Simulation summary

tetragonal copper cadmium germanium selenide, tantalum incorporated on the cadmium sublattice, 1 in 4
functional: r²SCAN
calculated E_gap (HOMO-LUMO): 0.000 eV

Zn4HfSnO8 in P2/m, N substituting for O (next to 2 Sn and 2 Zn), 1 in 16
functional: HSE06
calculated E_gap (HOMO-LUMO): 2.058 eV
total spin magnetic moment of the cell: 1 Bohr magnetons
maximum local spin moment: 0.667 Bohr magnetons

monoclinic Mg₂Hg₅Te₇ in Cm, indium incorporated on the mercury sublattice (site 1 of 5), 1 in 15
functional: LDA
calculated E_gap (HOMO-LUMO): 0.000 eV

monoclinic TiSnSe₄ in P2/c, tellurium incorporated on the selenium sublattice (next to 2 Sn and 1 Ti), 12.5% Te
functional: LDA
calculated E_gap (HOMO-LUMO): 0.000 eV